Computed values

[r2SCAN] Cu2MgGeO4 [P2/c]: total magnetic moment per atom = 0.0 Bohr magnetons per atom
[r2SCAN] Co8Mn7CrS16 [P2]: total magnetic moment per atom = 0.5 Bohr magnetons per atom
[r2SCAN] Gd12V11O36 [P-1]: total magnetic moment per atom = 1.1 Bohr magnetons per atom
[r2SCAN] ScNi3Cu2 [P63mc]: total magnetic moment per atom = 0.0 Bohr magnetons per atom
[r2SCAN] CoHf29N40 [C2/m]: total magnetic moment per atom = 0.0 Bohr magnetons per atom
[r2SCAN] CsSc3ZrS6 [P21/m]: total magnetic moment per atom = 0.0 Bohr magnetons per atom
[r2SCAN+rVV10] CdSnF6 [R-3]: total magnetic moment per atom = 0.0 Bohr magnetons per atom
[HSE06] ThTi2O6 [C2/m]: total magnetic moment per atom = 0.0 Bohr magnetons per atom
[r2SCAN] Mn5C2 [C2/c]: total magnetic moment per atom = 0.2 Bohr magnetons per atom
[r2SCAN+rVV10] Ca2MgCrN4 [I-4]: total magnetic moment per atom = 0.0 Bohr magnetons per atom
[r2SCAN] Ti2Mo2Rh2C2N [P63mc]: total magnetic moment per atom = 0.0 Bohr magnetons per atom
[r2SCAN] LiSr7Ir16O48 [P31m]: total magnetic moment per atom = 0.2 Bohr magnetons per atom
[r2SCAN+rVV10] Hg9Te [R3m]: total magnetic moment per atom = 0.0 Bohr magnetons per atom
[r2SCAN+rVV10] Mo7Tc2Pb [Cmcm]: total magnetic moment per atom = 0.0 Bohr magnetons per atom
[r2SCAN] HfTi2Ga [Cmcm]: total magnetic moment per atom = 0.0 Bohr magnetons per atom
[r2SCANh] Zn24Se6S17 [Pm]: total magnetic moment per atom = 0.0 Bohr magnetons per atom
[HSE06] Cd2OSe [I-42d]: total magnetic moment per atom = 0.0 Bohr magnetons per atom
[r2SCAN] KNb4O4N [P4/mmm] (remark: the magnetic order is undecided): total magnetic moment per atom = 0.0 Bohr magnetons per atom
[r2SCAN] Li2MgSi2Te2Se4 [P1]: total magnetic moment per atom = 0.0 Bohr magnetons per atom
[r2SCAN] MoP2 [Cmc21]: total magnetic moment per atom = 0.0 Bohr magnetons per atom
[r2SCAN+rVV10] HgBe7Te8 [Pm]: total magnetic moment per atom = 0.0 Bohr magnetons per atom
[HSE06+D3] CsCuWS4 [I-4]: total magnetic moment per atom = 0.0 Bohr magnetons per atom
[r2SCAN] NaLi6V8B18F2 [P3m1]: total magnetic moment per atom = 0.0 Bohr magnetons per atom
[r2SCAN] Hf2RuSb2 [P-4m2]: total magnetic moment per atom = 0.0 Bohr magnetons per atom